Calculated properties

DFT (PBEsol) predicts that the band of the antisymmetric C-H stretch of CH2 bonded to C and N (the lower in wavenumber of 2 such; one mode per cell) at the reacting site before the step (O)2Hf(NEtMe)2* + H2O → (O)2Hf(NEtMe)(OH)* + HNEtMe (earlier: Hf(NEtMe)4 binds at O-H and loses NEtMe as HNEtMe, then the grafted group loses NEtMe as HNEtMe to another O-H) on amorphous SiO2 surface carrying 4.1 × 10¹⁴ OH/cm² (1.5 nm² cell) (remark: such values missed their lab check in r2SCAN+rVV10; one small patch, and a learned potential made the glass) has a wave number (harmonic) of 2873 1/cm.